Simulation summary

| formula | case | theory | remark | ¹⁷O C_Q [MHz] |
|---|---|---|---|---|
| low-density a-InGaZnO$_{4}$ (ρ = 4.75 g/cm³) | O atom (bonded to 2 In, 1 Ga and 1 Zn; 3.80 Å from the defect) at an O vacancy with one H 4.3 Å away (charge +1; as H on metal; the missing O was bonded to 2 In and 1 Ga; the metals nearest to the vacant site are Ga at 1.9 Å, In at 2.4 Å, In at 2.9 Å, Zn at 3.3 Å and Zn at 4.0 Å) | LAK on r2SCAN geometries | such values missed their lab check; a learned potential made the glass | -2.73 |
| amorphous In-Ga oxide (In:Ga = 2:1) | O atom (bonded to 2 In and 1 Ga at 1.91 to 2.14 Å), defect-free, quenched sample 7 | HSE06 on r2SCAN geometries | such values missed their lab check; a learned potential made the glass | 5.13 |